{"compound": "organosilica glass (SiCOH) with Si:CH3 = 3:2 (model composition Si₂₇C₁₈O₄₅H₅₄)", "system": "reaction Si-O + HBr → Si-Br + H-O of one molecule with one Si-O bond, attack on Si bonded to 3 O and 1 C, cleaving one typical 1.62 Å bond to O that bridges 2 Si at 150°", "method": "transition-state theory on r2SCAN+rVV10", "remark": "not checked against measurements; the glass is a bond-switching model; may be several orders of magnitude too high; rough, as the saddle's unstable mode wasn't resolved; no tunnelling or back reaction", "log10(k/s⁻¹) at 25 °C, with the molecule already next to the bond": -16.5, "log₁₀ k_eff (effective rate per bond in s⁻¹, equilibrium with 1 bar gas, 25 °C)": -19.8}
{"compound": "outward diffusion of N at the Cu(111) surface", "system": "2.0 N atoms/nm², from its most stable site up to 2.15 Å deep to that on the surface", "method": "BEEF-vdW + harmonic transition-state theory on rescaled rev-vdW-DF2 geometries and vibrations", "log₁₀ rate constant (s⁻¹) at 200 °C": 10.3, "log₁₀ rate constant (s⁻¹) at 300 °C": 10.7, "log₁₀ rate constant (s⁻¹) at 400 °C": 11.1}
{"compound": "the gas-phase reaction CH2CHCHCH2 → CH2CCCH2 + H2", "method": "transition-state theory on ωB97M-V//PBE0-D3(BJ) with Lindemann falloff", "remark": "this method missed its lab check on main-group rates", "log10 k(T, p) in s⁻¹ for T = 300 °C, p = 100 Pa, bath gas N₂": -30.0}
{"compound": "glassy Zr₂Al₂O₇", "system": "reaction Zr-O + H2O → Zr-OH + H-O of one molecule with one Zr-O bond, at a typical 2.06 Å bond making Zr–O–Zr angles of 111° and 121°, target Zr bonded to 8 O, leaving O to 3 Zr", "method": "transition-state theory on r2SCAN+rVV10", "remark": "not checked against measurements; a learned potential made the glass; other bonds change too; the search is unsure in glasses with a metal; the highest of 2 saddles; includes the molecule's move from another atom, where it may react more easily; rough, as the saddle's unstable mode wasn't resolved; the attacked bond doesn't fully break; a higher saddle may lie on the way; no tunnelling or back reaction", "log10(k/s⁻¹) at 400 °C, with the molecule already next to the bond": 4.3, "log10(k/s⁻¹) at 900 °C, with the molecule already next to the bond": 8.4}
{"compound": "amorphous Na2Si2O5", "system": "reaction Na-O + H2O → Na-OH + H-O of one molecule with one Na-O bond, at one 2.23 Å bond picked as typical, with the attacked Na bonded to 5 O, and the leaving O to 1 Si and 3 Na at angles of 97°, 97° and 134° to the bond", "method": "transition-state theory on r2SCAN+rVV10", "remark": "not checked against measurements; a learned potential made the glass; other bonds change too; may be several orders of magnitude too high; the search is unsure in glasses with a metal; includes the molecule's move from another atom, where it may react more easily; the attacked bond doesn't fully break; no tunnelling or back reaction", "log10(k/s⁻¹) at 25 °C, with the molecule already next to the bond": -14.6}
{"compound": "outward H diffusion at stepped Mo(321)", "system": "the most weakly bound atom of an adsorbed layer of 14.4 H atoms/nm² (8 per cell), with the others left on the surface, from its most stable site 2.15 to 4.3 Å deep to that up to 2.15 Å deep, no tunneling", "method": "r2SCAN+rVV10 + harmonic transition-state theory on rescaled rev-vdW-DF2 geometries and vibrations", "remark": "not checked against measurements", "log₁₀ rate constant (s⁻¹) at 200 °C": 10.4, "log₁₀ rate constant (s⁻¹) at 300 °C": 10.9, "log₁₀ rate constant (s⁻¹) at 400 °C": 11.3}
{"compound": "hydrogenated amorphous silicon carbonitride (SiCN:H) with 39% H (modelled as Si36N22C28H54)", "system": "reaction Si-C + H2 → Si-H + H-C of one molecule with one Si-C bond, at one 1.89 Å bond picked as typical, with the attacked Si bonded to 1 N and 3 C, and the leaving C to 4 Si at angles of 89°, 104° and 132° to the bond", "method": "transition-state theory on r2SCAN+rVV10", "remark": "not checked against measurements; the glass is a bond-switching model; may be several orders of magnitude too high; no tunnelling or back reaction", "log10(k/s⁻¹) at 25 °C, with the molecule already next to the bond": -40.4, "log₁₀ k_eff (effective rate per bond in s⁻¹, equilibrium with 1 bar gas, 25 °C)": -48.6}
{"compound": "gas-phase reaction Al(CH3CH(CH2)CH3)F2 → Al(CH3)F2 + CH3CHCH2", "method": "transition-state theory on PBE0-D3(BJ) with Lindemann falloff", "remark": "the same calculation in ωB97M-V missed its lab check on main-group rates", "log10 k(T, p) in s⁻¹ for T = 300 °C, p = 100 Pa, bath gas N₂": -0.6}